DFT results

| formula | system | theory | remark | result |
|---|---|---|---|---|
| an O vacancy near the interface of amorphous HfO2 on amorphous In2O3 | 1.0 Å into the amorphous HfO2 from interface 1, total charge +1, reaction: H in the O vacancy → the vacancy + H on a nearby anion | DFT-HSE06 | one path at one site in one model; not checked against measurements | barrier for the forward reaction 1.59 eV; reverse barrier 1.71 eV; EFS − EIS -0.13 eV |
| an O vacancy near the interface of monoclinic HfO2(001) on amorphous SiO2 | 5.9 Å into the monoclinic HfO2 from interface 1, total charge +1, reaction: H in the O vacancy → the vacancy + H on a nearby anion | DFT-HSE06 | one path at one site in one model; not checked against measurements | barrier for the forward reaction 2.88 eV; reverse barrier 0.04 eV; EFS − EIS 2.84 eV |
| C dangling bond (backed by three Si, a C adatom over a second-layer C) near the interface of nitrided SiO2 on the polar faces of 4H-SiC | 0.5 Å into the amorphous SiO2 from interface 1, the Si face, (0001), of 4H-SiC against nitrided SiO2, total charge 0, reaction: C• + H2 → C-H + H | r2SCAN+rVV10 | one path at one site in one model; the same calculation in HSE06 missed its lab check | barrier for the forward reaction 0.34 eV; reverse barrier 0.31 eV; EFS − EIS 0.02 eV |
| a Ge dangling bond (backed by three Ge) near the interface of SiO2 on Ge(001) | 0.7 Å into the Ge from interface 1, total charge 0, reaction: Ge• + HF → Ge-F + H | r2SCAN+rVV10 | one path at one site in one model; the released atom ends up bonded, not free; an end point may not be fully relaxed; not checked against measurements | barrier for the forward reaction 1.76 eV; reverse barrier 1.18 eV; EFS − EIS 0.58 eV |
| host O atom near the interface of a-HfO₂ on a-InGaZnO₄ | 0.1 Å into the amorphous InGaZnO4 from interface 2, total charge +1, reaction: O-H → H on another O, sought towards the channel's middle | HISS | one path at one site in one model; not checked against measurements | barrier for the forward reaction 0.90 eV; reverse barrier 1.02 eV; EFS − EIS -0.12 eV |
| SiO₂ on (110) silicon | Si dangling bond (backed by three Si, a centre of the Pb family) near the interface, 0.7 Å into the Si from interface 2, total charge 0, reaction: Si• + H2 → Si-H + H | DFT-r2SCAN | one path at one site in one model; the released atom ends up bonded, not free; the same calculation in HSE06 missed its lab check | barrier for the forward reaction 1.00 eV; reverse barrier 0.65 eV; EFS − EIS 0.34 eV |
| Si dangling bond with three Si back-bonds in the near-interface region of Si(001) covered by HfO₂ | 0.6 Å into the Si from interface 1, the upper (001) face of Si against HfO2, total charge 0, reaction: Si• + H2 → Si-H + H | r2SCAN+rVV10 | one path at one site in one model; the released atom ends up bonded, not free; the same calculation in HSE06 missed its lab check | barrier for the forward reaction 1.03 eV; reverse barrier 0.71 eV; EFS − EIS 0.32 eV |
| •Ga≡N3 defect near the interface of Si₃N₄ on polar-face GaN | 0.6 Å into the GaN from interface 1, the Ga face, (0001), of GaN against Si3N4, total charge 0, reaction: among the atoms of Ga-H + HF, a step that breaks Ga-H, Ga-F, Si-F and N-H and forms Ga-F and H-H | DFT-HSE06 | one path at one site in one model; a more direct path may be much lower; not checked against measurements | barrier for the forward reaction 1.56 eV; reverse barrier 1.00 eV |
| O vacancy close to the interface of a HfO₂/SiO₂ gate stack on Si₀.₇₅Ge₀.₂₅(001) biaxially strained to match Si | 0.7 Å into the amorphous SiO2 from interface 1, the upper (001) face of Si0.75Ge0.25 against SiO2, total charge 0, reaction: Si-Si + H2 → Si-H + H-Si | DFT-r2SCAN | one path at one site in one model; the reactants have a lower arrangement; not checked against measurements | barrier for the forward reaction 1.12 eV; EFS − EIS -1.23 eV |
| dangling bond on an As atom back-bonded to two Ga atoms close to the As-terminated GaAs(001)/Al₂O₃ interface | 0.7 Å into the GaAs from interface 1, the upper As-terminated (001) face of GaAs against Al2O3, total charge 0, reaction: As-H → bare As + H in a nearby bond | RPBE | one path at one site in one model; the bonds that change differ from those named; not checked against measurements | barrier for the forward reaction 1.46 eV; reverse barrier 0.44 eV; EFS − EIS 1.02 eV |
| a regular O atom near the interface of amorphous Al2O3 on amorphous InGaZn4O7 | 6.7 Å into the amorphous InGaZn4O7 from interface 2, total charge +1, reaction: O-H → H on another O, sought towards the channel's middle | DFT-HSE06 | one path at one site in one model; not checked against measurements | barrier for the forward reaction 0.80 eV |
| As dangling bond with one As, one Ga and one In back-bond near the Al₂O₃/As-terminated In₀.₅Ga₀.₅As(001) interface | 1.3 Å into the In0.5Ga0.5As from interface 1, the upper As-terminated (001) face of In0.5Ga0.5As against Al2O3, total charge 0, reaction: As-H + HF → As-F + H2 | HISS | one path at one site in one model; an end point may not be fully relaxed; more than one step, with one saddle converged; the path dips below its start; not checked against measurements | barrier for the forward reaction 1.62 eV |
| host O atom near the interface of a-Al₂O₃ on a-InGa₃Zn₂O₈ | 1.2 Å into the amorphous Al2O3 from interface 1, total charge +1, reaction: O-H → H on another O, sought towards the channel's middle | DFT-r2SCAN | one path at one site in one model; the reactants have a lower arrangement; not checked against measurements | barrier for the forward reaction 0.35 eV |
| Si₄O₅N₂ on (001) silicon | Si dangling bond (backed by three Si, a model of the Pb1 centre) near the interface, 1.0 Å into the Si from interface 2, total charge +1, reaction: Si-H + H in a bond of the channel → bare Si + H2 | DFT-HSE06 | one path at one site in one model; the H2 is bound to the site; the reactants have a lower arrangement; this method missed its lab check | barrier for the forward reaction 0.59 eV; EFS − EIS 0.10 eV |
| regular O atom near the interface of HfO2/SiO2 on Si(001) | 2.2 Å into the amorphous SiO2 from interface 4, the lower (001) face of Si against SiO2, total charge +1, reaction: H in a bond of the channel → H on the interface's O | DFT-r2SCAN | one path at one site in one model; not checked against measurements | barrier for the forward reaction 1.12 eV; reverse barrier 1.11 eV; EFS − EIS 0.01 eV |
| Ge dangling bond with three Ge back-bonds in the near-interface region of Ge(001) covered by GeO₂ | 1.5 Å into the Ge from interface 2, total charge +1, reaction: Ge-H + H in a bond of the channel → bare Ge + H2 | DFT-r2SCAN | one path at one site in one model; the reactants have a lower arrangement; not checked against measurements | barrier for the forward reaction 0.81 eV; EFS − EIS 0.06 eV |